DFT results

Formula & Space group & System & Functional & Remark & Result \\
\hline
BaGeTeO6 & P-6c2 & - & r2SCAN & - & static dielectric constant 9.0 \\
β-LiAl & Fd-3m & (210) surface & r2SCAN & - & surface energy 0.96 J/m2 \\
C2NZr3 & P-3m1, No. 164 & - & r2SCAN & - & volume 12.8 Å³/atom \\
silver magnesium gallium telluride (AgMg2GaTe4) & I-42m, No. 121 & thallium substituting for gallium & r²SCAN+rVV10, against HSE06's band edges & - & defect's acceptor level, above the valence-band top 1.95 eV; defect's deepest level, from the nearer band edge 0.23 eV \\
RbNa3Ag8 & P3m1 & - & r2SCAN & - & volume 22.1 Å³/atom \\
hafnium vanadium oxide (HfV3O9) & P21/c, No. 14 & - & r²SCAN+U & - & formation energy -2.66 eV/atom \\
intermetallic Hf2Ta2Al3 (11-21) & P6/mmm, No. 191 & - & r2SCAN & - & work function 4.24 eV \\
intermetallic Pd6Al5 & Immm, No. 71 & - & r2SCAN & - & bulk modulus 152 GPa \\
copper platinum telluride (CuPt2Te6) & P-31m, No. 162 & - & r²SCAN+D4 & - & exfoliation energy 40.6 meV/Å²; exfoliation energy without the dispersion term 23.47 meV/Å² \\
barium samarium sulfide (BaSm2S4) & Pnma, No. 62 & - & HSE06 & 4f levels left out & computed least direct gap 2.55 eV; computed band gap with spin-orbit coupling 2.53 eV \\
magnesium bismuth nitride (Mg2BiN) & Cmcm, No. 63 & neutral nitrogen-site vacancy, N-rich & r2SCAN & - & formation energy 2.58 eV \\
ordered Mg0.25Cd0.75S & Pmn21, No. 31 & - & HSE06 & - & computed band gap 2.75 eV \\
intermetallic Y2CoNi5 (0001) & R3m, No. 160 & - & r2SCAN & - & surface energy 1.57 J/m2 \\
iron germanide (1 0 0) & C2/m, No. 12 & - & r2SCAN & - & surface energy 1.22 J/m2 \\
La4Ti5Si4O22 & C2/m & - & r2SCAN & - & density 4.93 g/cm³; energy above competing phases -3 meV/atom; cohesive energy 6.83 eV/atom \\
silver tin antimonide (AgSn2Sb3) & Immm, No. 71 & - & r2SCAN & - & net magnetic moment 0.00 μB/atom \\
chalcopyrite Ga0.5Al0.5P & - & - & r2SCAN & - & density 3.23 g/cm³; energy above competing phases 3 meV/atom; cohesive energy 3.94 eV/atom \\
intermetallic LiMg3Zn & R3m, No. 160 & - & r2SCAN & - & formation energy -0.08 eV/atom \\
lanthanum zirconium tantalum oxide (LaZrTa3O11) & C2, No. 5 & - & r²SCAN+rVV10 & - & bulk modulus 177 GPa \\
silver tantalum tungsten oxide (Ag16Ta15WO48) & R-3, No. 148 & - & r2SCAN & - & volume 12.1 Å³/atom \\
MgCoP4O12 & C2/c & - & r²SCAN+U & - & largest atomic moment 2.63 μB; magnetisation 0.00 T; lead of parallel spins over the best other order -2 meV per magnetic atom \\
HoVO4 & I41/a & - & r2SCAN & - & shear modulus 67 GPa; Young's modulus 178 GPa \\
AsCdRh6Si3 & P-6m2, No. 187 & - & r2SCAN & - & net magnetic moment 0.00 μB/atom \\
lead magnesium iodide (PbMgI4) & P2/m, No. 10 & - & HSE06+D3 & - & volume 36.4 Å³/atom \\